First-principles data

PBE0-D3(BJ)//ωB97X-D3(BJ) predicts that electron-impact cracking of MnOF2 gas to MnF2⁺ + O + 2e⁻ (remark: not checked against measurements) has a thermochemical threshold Eth(0 K) of 13.61 eV.

B2GP-PLYP-D3(BJ)//ωB97X-D3(BJ) gives the electron-attachment-induced cleavage of vapor-phase SiH2(OH)2 into neutral SiH(OH)2 and the atomic hydrogen anion (remark: not checked against measurements) a thermochemical threshold Eth(0 K) of 3.44 eV.

ωB97M-V//ωB97X-D3(BJ) gives electron-impact cracking of RuF3(NH2) gas to RuF2(NH2)⁺ + F + 2e⁻ (remark: not checked against measurements; a ground state's spin is unsure) a thermochemical threshold Eth(0 K) of 12.29 eV.

r²SCAN-D4//ωB97X-D3(BJ) predicts that the electron-attachment-induced cleavage of vapor-phase WCl5(OH) into neutral WCl4(OH) and the atomic chlorine anion (remark: not checked against measurements) has a thermochemical threshold Eth(0 K) of -1.13 eV.

r²SCAN-D4//ωB97X-D3(BJ) predicts that the Rh(SiH3)⁻ + CO⁺ ion-pair channel of gas-phase Rh(SiH3)(CO) under electron impact (remark: not checked against measurements) has a thermochemical threshold Eth(0 K) of 14.90 eV.

ωB97M-V//ωB97X-D3(BJ) gives the gas-phase dissociative electron attachment e⁻ + AlMe2(NEtMe) → AlMe2⁻ + NEtMe (remark: not checked against measurements) a thermochemical threshold Eth(0 K) of 3.19 eV.

r²SCAN-D4//ωB97X-D3(BJ) predicts that electron-impact cracking of TaCl(NH2) gas to Ta(NH2)⁺ + Cl + 2e⁻ (remark: not checked against measurements; a ground state's spin is unsure) has a thermochemical threshold Eth(0 K) of 11.89 eV.

r²SCAN-D4//ωB97X-D3(BJ) predicts that the gas-phase dissociative ionization e⁻ + GaH2(NH2) → GaH2 + NH2⁺ + 2 e⁻ (remark: not checked against measurements) has a thermochemical threshold Eth(0 K) of 14.88 eV.

r²SCAN-D4//ωB97X-D3(BJ) gives the gas-phase ion-pair formation e⁻ + Al(SiMe3)Cl2 → Al(SiMe3)Cl⁺ (rearranged) + Cl⁻ + e⁻ (remark: not checked against measurements) a thermochemical threshold Eth(0 K) of 7.65 eV.

ωB97M-V//ωB97X-D3(BJ) gives the gas-phase ion-pair dissociation e⁻ + SnH3(CF3) → SnH2(CF3)⁺ + H⁻ + e⁻ (remark: not checked against measurements) a thermochemical threshold Eth(0 K) of 10.45 eV.

ωB97M-V//ωB97X-D3(BJ) predicts that the electron-induced dipolar dissociation of gaseous MoO2(NH2) into MoO2⁺ and NH2⁻ (remark: not checked against measurements) has a thermochemical threshold Eth(0 K) of 12.15 eV.

r²SCAN-D4//ωB97X-D3(BJ) predicts that the gas-phase dissociative electron attachment e⁻ + Sn(OH)(OiPr) → Sn(OH)⁻ + OiPr (remark: not checked against measurements) has a thermochemical threshold Eth(0 K) of 2.50 eV.

PBE0-D3(BJ)//ωB97X-D3(BJ) gives the gas-phase dissociative electron attachment e⁻ + SnMe(OMe) → SnMe + OCH3⁻ (remark: not checked against measurements) a thermochemical threshold Eth(0 K) of 1.81 eV.

ωB97M-V//ωB97X-D3(BJ) predicts that the gas-phase dissociative electron attachment e⁻ + AlMe2(dmp) → AlMe2⁻ + dmp (dmp: 3-dimethylaminopropyl) (remark: not checked against measurements) has a thermochemical threshold Eth(0 K) of 3.56 eV.

r²SCAN-D4//ωB97X-D3(BJ) predicts that the gas-phase dissociative electron attachment e⁻ + iPrCpH → C5H5⁻ (SMILES [C]1=CC=CC1) + iPr (parent molecule: 1-isopropylcyclopentadiene) (remark: not checked against measurements) has a thermochemical threshold Eth(0 K) of 2.99 eV.

B2GP-PLYP-D3(BJ)//ωB97X-D3(BJ) gives the gas-phase dissociative electron attachment e⁻ + Sn(vinyl)2 → Sn(vinyl) + C2H3⁻ (remark: not checked against measurements) a thermochemical threshold Eth(0 K) of 2.23 eV.

CCSD(T)//ωB97X-D3(BJ) predicts that the gas-phase dissociative ionization e⁻ + InMe(OH)2 → InMe(OH)⁺ + OH + 2 e⁻ (remark: not checked against measurements) has a thermochemical threshold Eth(0 K) of 10.50 eV.

r²SCAN-D4//ωB97X-D3(BJ) predicts that the gas-phase dissociative electron attachment e⁻ + InMe3(NH3) → InMe3⁻ + NH3 (remark: not checked against measurements) has a thermochemical threshold Eth(0 K) of 0.30 eV.

B2GP-PLYP-D3(BJ)//ωB97X-D3(BJ) gives the gas-phase ion-pair dissociation e⁻ + RuOI → RuO⁺ + I⁻ + e⁻ (remark: not checked against measurements; a ground state's spin is unsure) a thermochemical threshold Eth(0 K) of 8.10 eV.

ωB97M-V//ωB97X-D3(BJ) predicts that the gas-phase dissociative electron attachment e⁻ + TeCl(NH2) → Te(NH2) + Cl⁻ (remark: not checked against measurements) has a thermochemical threshold Eth(0 K) of -0.84 eV.

ωB97M-V//ωB97X-D3(BJ) gives the gas-phase dissociative electron attachment e⁻ + C2H3F → CH2=CF + H⁻ (parent molecule: fluoroethylene) (remark: not checked against measurements) a thermochemical threshold Eth(0 K) of 4.04 eV.

r²SCAN-D4//ωB97X-D3(BJ) predicts that the gas-phase dissociative electron attachment e⁻ + Bi(OMe)3 → Bi(OMe)2 + OCH3⁻ (remark: not checked against measurements) has a thermochemical threshold Eth(0 K) of 1.22 eV.

r²SCAN-D4//ωB97X-D3(BJ) gives the gas-phase dissociative electron attachment e⁻ + Hnacnac → CH3NC(CH3)CHCCH3 + NHMe⁻ (parent molecule: N,N'-dimethyl-2,4-pentanediimine (enamine)) (remark: not checked against measurements) a thermochemical threshold Eth(0 K) of 3.92 eV.

ωB97M-V//ωB97X-D3(BJ) gives dissociative electron attachment to gas-phase NbO(OH) forming OH⁻ and NbO (remark: not checked against measurements) a thermochemical threshold Eth(0 K) of 3.00 eV.